Calculated properties

formula	space group	case	functional	remark	result
fluorinated (111)-oriented slab of bixbyite In2O3 with 3.4 × 10¹⁴ fluorine atoms per cm²	-	top In atom (originally bonded to 3 O and 3 F), A = 1.78 nm² per surface cell	r2SCAN+rVV10	-	net Bader charge on the In atom 2.03 e; smallest bond length linking the indium atom to the surface 2.11 Å
SiO2/4H-SiC (polar faces)	-	added C atom (bonded to 1 O at 1.39 Å and 2 Si at 1.79 to 1.94 Å; 1.8 Å into the amorphous SiO2 from the interface at the C face (000-1) of 4H-SiC) at interstitial C (charge -1; spin moment 1 μB; 1.8 Å into the amorphous SiO2 from the interface at the C face (000-1) of 4H-SiC) in a stack	hybrid DFT (HSE06)	one small model of the interface	ground-state C partial charge from intrinsic atomic orbitals -0.48 e
SiClF3 on Si-terminated Mo5Si3(110)	-	-	optB88-vdW//rev-vdW-DF2	the same calculation in rev-vdW-DF2 missed its lab check on binding energies	harmonic free energy of adsorption at 10 Pa and 200 °C 0.80 eV; harmonic free energy of adsorption at 10 Pa and 300 °C 1.02 eV; harmonic free energy of adsorption at 10 Pa and 400 °C 1.25 eV
Ru(0001) with one hcp-bound O atom per four top-layer Ru atoms (2×2 periodicity)	-	surface Ru atom (bonded to 9 Ru, and to I of the adsorbate; 1.2 Å below the adsorbate-free surface's top heavy atom) beside intact adsorbed SiH2I2, surface concentration Γ = 0.99 nm⁻²	r2SCAN on r2SCAN+rVV10 geometries	at best metastable, as a reacted form is lower	Bader atomic charge q(Ru) in the electronic ground state 0.00 e; Bader charge of Ru with the core hole (hole charge included) -0.30 e
gas-phase oxidative-addition pathway from Ru(C6H6) + CH3CH2I to Ru(C2H5)(C6H6)I	-	-	ωB97X-D3(BJ)	-	partial charge on the product's ruthenium atom (Hirshfeld scheme) 0.32 e
alpha-cristobalite SiO2 (101) surface, single silanol coverage 4.9 /nm²	-	reaction O-SiMe2(NMe2)* + OH → O-SiMe2(OH)* + NMe2 (ligand's substitution by a radical; following O-H* + SiMe2(NMe2)2 → O-SiMe2(NMe2)* + HNMe2; the grafted Si is bonded to one O of the surface), lateral cell area of 1.63 nm²	HSE06-D3(BJ)//r2SCAN+rVV10	not checked against measurements	reaction energy after desorption of the gaseous product, relative to the separated reactants -1.50 eV
the gas-phase dissociative ionization e⁻ + TMDSO → CH3SiHOSiH(CH3)2 + CH3⁺ + 2 e⁻	-	parent molecule: 1,1,3,3-tetramethyldisiloxane	r2SCAN-D4//ωB97X-D3(BJ)	not checked against measurements	thermodynamic energy threshold E_thr at 0 K 13.80 eV
amorphous oxide with a metal composition of In:Ga:Zn = 4:1:1	-	O atom (bonded to 2 In and 2 Zn; 3.03 Å from the defect) at an O vacancy (charge 0; the missing O was bonded to 4 In; nearest metals In at 1.7 Å, In at 1.9 Å, In at 2.4 Å, In at 2.7 Å and In at 3.5 Å)	LAK on r2SCAN geometries	such values missed their lab check; a learned potential made the glass; the sign means little, as η is near 1	¹⁷O quadrupole coupling constant (C_Q) 3.53 MHz
Si–Si bond cleavage in SiH(GeH3)2-SiH3 (SiGe cluster model) by H2O in aqueous solution	-	adduct-free direct route in pure H₂O, 3 explicit waters in addition to the reactants	LC-ωPBE-D3(BJ)/SMD//B3LYP-D4	this method missed its lab check	free energy of activation ΔG_act (25 °C, max. rise from reactants or any prior minimum) 161.0 kJ/mol; log10 of the Eyring rate constant per bond (s⁻¹) in pure water at 25 °C -15.4
amorphous oxide with a metal composition of In:Ga:Zn = 4:2:3	-	Ga atom (bonded to 4 O; 2.77 Å from the defect) at interstitial H (charge -1; as H on metal; nearest metals In at 1.8 Å, Zn at 1.8 Å, Ga at 2.8 Å, In at 2.9 Å and Zn at 3.0 Å)	DFT (r2SCAN)	not checked against measurements; a learned potential made the glass; usually not the lowest form at this charge; without the cell's charged background, about 0.2 eV higher per unit of positive charge; with the core hole its sign may differ	initial-state Ga 1s core-level binding energy shift relative to the Ga average in the defect-free film -0.33 eV; initial-state chemical shift of the Ga 1s XPS binding energy from the same atom's defect-free value -0.38 eV
reaction MoH2Cp2* → MoH2(Cp)* + (Cp)* on Mo(110) precovered with 1.7 (Cp) per nm²	-	lateral cell area: 1.75 nm²	optB88-vdW//rev-vdW-DF2	the same calculation in rev-vdW-DF2 missed its lab check on clean surfaces' barriers; the barrier may be far too high, as the path may not begin at the reactant's lowest pose	transition-state energy relative to the adsorbed reactant 0.95 eV; apparent activation energy relative to the gas-phase reactant -3.05 eV
rutile SnO2	P42/mnm	vacant Sn site, charge -2, spin 1, about Ci symmetry, nucleus: Sn with 6 O at 1.93 to 2.12 Å, 2.1 Å from the atom with the most spin, mean of 2 alike	PBEsol on HSE06 geometries	this charge is never the stable one; the isotropic part lacks core polarization	a_iso(¹¹⁹Sn) 112 MHz; anisotropic ¹¹⁹Sn hyperfine coupling constant b (A∥ = a + 2b) 2.38 MHz